[PBEsol] monoclinic hafnium dioxide, H_i, charge -1: d(H–Hf) to the closest Hf atom = 1.99 Å, H–Hf stretching force constant for the nearest Hf atom = 2.9 eV/Å², distance between H and its 2nd closest neighboring Hf atom = 2.03 Å, H–Hf stretching force constant for the 2nd nearest Hf atom = 2.0 eV/Å², d(H–O) to the closest O atom = 2.11 Å, H–O stretching force constant for the nearest O atom = 2.5 eV/Å²